- Li2NiRh2O6 (C2/m, monoclinic): r2SCAN+U nearest-neighbour Ni–O distance 1.94 Å, nearest-neighbour Rh–O distance 1.97 Å, nearest-neighbour Li–O distance 2.13 Å
- Pd8SiP2 (C2/m, monoclinic): r2SCAN meta-GGA nearest-neighbour Pd–P distance 2.28 Å, nearest-neighbour Pd–Si distance 2.46 Å
- Rb5CdF8 (I-4, tetragonal): r2SCAN meta-GGA nearest-neighbour Cd–F distance 2.30 Å, nearest-neighbour Rb–F distance 2.72 Å
- Na8Mn4O11 (P1): r2SCAN+U nearest-neighbour Mn–O distance 1.90 Å, nearest-neighbour Na–O distance 2.22 Å
- NiAlP (F-43m): r2SCAN meta-GGA nearest-neighbour Ni–Al distance 2.35 Å, nearest-neighbour Ni–P distance 2.35 Å
- NaPuWMoO8 (I-4, tetragonal): r2SCAN+U nearest-neighbour Mo–O distance 1.78 Å, nearest-neighbour W–O distance 1.79 Å, nearest-neighbour Pu–O distance 2.44 Å, nearest-neighbour Na–O distance 2.48 Å
- C9H10F6O5 (P21, monoclinic): r2SCAN+rVV10 nearest-neighbour H–O distance 0.99 Å, nearest-neighbour C–H distance 1.09 Å, nearest-neighbour C–O distance 1.22 Å, nearest-neighbour C–F distance 1.34 Å
- C3H10N2TeZn (Pbcm, orthorhombic): r2SCAN+rVV10 nearest-neighbour N–H distance 1.02 Å, nearest-neighbour H–C distance 1.10 Å, nearest-neighbour N–Zn distance 2.08 Å, nearest-neighbour Zn–Te distance 2.58 Å
- Fe8Co (I4/mmm, tetragonal): r2SCAN meta-GGA nearest-neighbour Fe–Co distance 2.45 Å, shortest Fe–Fe bond length 2.46 Å
- CaLu2 (Fd-3m, cubic): r2SCAN meta-GGA shortest Lu–Lu bond length 3.32 Å, nearest-neighbour Ca–Lu distance 3.90 Å
- CuAg2Zn5 (I4/mmm, tetragonal): r2SCAN meta-GGA nearest-neighbour Cu–Zn distance 2.59 Å, shortest Zn–Zn bond length 2.59 Å, nearest-neighbour Ag–Zn distance 2.74 Å
- Y8C4O3 (C2/m): r2SCAN meta-GGA nearest-neighbour Y–C distance 2.41 Å, nearest-neighbour Y–O distance 2.49 Å